crystal  system  theory  remark  transition level above valence band of In0.5Ga0.5As (-1/-2) [eV]
Ga_As near the Al2O3/cation-terminated In0.5Ga0.5As(001) interface  4.7 Å into the In0.5Ga0.5As from interface 2, the lower cation-terminated (001) face of In0.5Ga0.5As against Al2O3, at a site bonded to 2 Ga + 2 In  r²SCAN  one site in one model; one charge is only metastable; the same calculation in HSE06 missed its lab check  0.52